First-principles data

| crystal | case | method | remark | Zr 3d5/2 CLS relative to the substrate component [eV] |
|---|---|---|---|---|
| hydroxylated monoclinic ZrO₂(1̄11) surface (4.5 bridging OH/nm²) | surface Zr atom (bonded to 6 O, and to O of the adsorbate; 1.7 Å below the adsorbate-free surface's top heavy atom) beside reacted CF3COOH (split into C2F3O2 (on Zr) and H (on O)), coverage 0.75 × 10¹⁴ cm⁻² | PBEsol ΔSCF on r2SCAN+rVV10 geometries | its lab check passed, but had no case like this; other products may be lower; less sure for a transition metal in a compound | 0.19 |